First-principles data

[B3LYP-D4/C-PCM] wet-etch step in which aqueous F⁻ breaks the Si-Ge bond of the SiGe cluster model Si(GeH3)2(OH)-GeH3, 3 extra explicit H2O, [etchant] = 1 M, associative pathway (remark: this method missed its lab check; ωB97M-V's barriers for Ge and SiGe are far above those from measured etch rates): ΔG at 25 °C from the lower to the upper of the two points defining the ωB97M-V barrier = 61.7 kJ mol⁻¹
[r²SCAN] 4H-silicon carbide (P63mc, no. 186), complex of oxygen substituting for carbon and arsenic substituting for silicon, lowest-energy configuration for each charge state (remark: the pair may not be bound; its two charges lie on unlike sites or axes; one charge would lose its carrier to a band; not checked against measurements): (3+/2+) thermodynamic transition level above the valence band edge = -0.32 eV, pressure coefficient of the energy separation from the VBM up to the (+3/+2) level = 7 meV/GPa, pressure coefficient of the (+3/+2) transition level relative to the conduction band, as depth below the CBM = -5 meV/GPa